We ran r2SCAN+U on potassium manganate(VII) in Pnma, No. 62 and found that its density is 2.80 g/cc and its signed distance to the hull of all other phases (positive above) is 105 meV/atom. When it is measured, the density is 2703 kg/m³ (orthorhombic, 298 K).

When AsIrPSi in P21/c, No. 14 is calculated with DFT (r2SCAN), the density is 8.02 g/cc, the signed distance to the hull of all other phases (positive above) is 66 meV/atom and the E_coh per atom is 5.04 eV per atom.